Computed values

S at the coincidence interface of Cu(111) with Mo(110), one solute atom per 1.11 nm², matched at 10:8 surface cells, rotated by 5.3°, Mo strained by 0.3% and -1.7%; RPBE (remark: not checked against measurements; an idealized interface, with no sites tried inside the Mo); lowest segregation energy, referenced to a substitutional site in bulk Cu (negative values favour segregation) -0.83 eV